First-principles data

InGaZnO4 in a low-density amorphous state at 5.24 g/cm³, O atom (bonded to 1 In and 2 Zn at 1.88 to 2.03 Å), defect-free, melt-quenched sample 7 | r2SCAN with semicore states (remark: such values missed their lab check; a learned potential made the glass) | ¹⁷O quadrupole coupling constant (C_Q): 5.25 MHz